[r2SCAN+rVV10] bare α-quartz SiO2(0001), closed by siloxane bridges, reaction Hf(NEtMe)4 → Hf(NEtMe)3* + NEtMe* (dissociative adsorption), 1.44 nm² slab cell (remark: this method missed its lab check on barriers; may be largely strain): E_a (relative to the adsorbed state) = 3.23 eV, relative energy of the transition state (zero = separated reactants) = 2.45 eV, E_a,rev = 0.02 eV, ΔE‡_overall, largest rise from any state to a subsequent one = 3.23 eV
[optB88-vdW//r2SCAN+rVV10] p(2×2) asymmetric-dimer structure of clean Si(100), reaction Si3H8 → SiH2(SiH3)* + SiH3*, lateral cell area: 1.18 nm² (remark: r2SCAN+rVV10 missed its lab check on barriers; a higher saddle may lie on the way; a lower path may exist; an unconfirmed saddle): activation energy E_a referenced to the adsorbed state = 0.75 eV, ΔE_TS (vs. separated reactants) = -0.14 eV